thermal ALD recipe for NiSi₂ that doses Ni(Me-amd)2 and then SiH₃N(CH₃)₂ onto the Si-terminated NiSi₂(111) substrate, doses: 10 Pa for 2 s then 100 Pa for 10 s, with 5 s purges, Me-amd: N,N'-dimethylacetamidinate by a mean-field microkinetic model on optB88-vdW//rev-vdW-DF2 (worse than guessing on published processes) (remark: this model missed its lab check; growth from the precursor alone may be false; the precursor already loosens a ligand as it lands; the model has no sink for the precursor's carbon, so any that stays limits growth; saturation is unsure, as dense layers rebuild the surface; self-limited growth, with solid Si3N4 favoured; not yet steady) -> net Ni growth per cycle at 200 °C 0.34 atoms/nm², net Si growth per cycle at 200 °C 0.69 atoms/nm²
thermal ALD of Ni₂Si on the Ni-terminated (100) face of δ-Ni₂Si (b axis shortest, c axis longest) with NiCl₂ in the first half-cycle and SiH₂I₂ in the second, doses: 10 Pa for 2 s then 100 Pa for 10 s, with 5 s purges by a mean-field microkinetic model on r²SCAN+rVV10//rev-vdW-DF2 (worse than guessing on published processes) (remark: this model missed its lab check; growth from the precursor alone may be false; some by-products' volatility is assumed; saturation is unsure, as dense layers rebuild the surface; self-limited growth, off the film's composition; the amount may depend on the film's assumed reach) -> net Ni growth per cycle at 100 °C 21 atoms/nm², net Si growth per cycle at 100 °C 42 atoms/nm²
CpNi(η³-C3H5)/SiH₃N(CH₃)₂ thermal ALD process for NiSi on Ni/Si-terminated NiSi(111), doses: 10 Pa for 2 s then 100 Pa for 10 s, with 5 s purges by a mean-field microkinetic model on RPBE//rev-vdW-DF2 (worse than guessing on published processes) (remark: this model missed its lab check; the model has no sink for the precursor's carbon, so any that stays limits growth; no growth of NiSi, with solid C favoured; that may be false, as this functional puts deposition too far uphill) -> net Ni growth per cycle at 400 °C 0.00 atoms/nm², net Si growth per cycle at 400 °C 0.00 atoms/nm²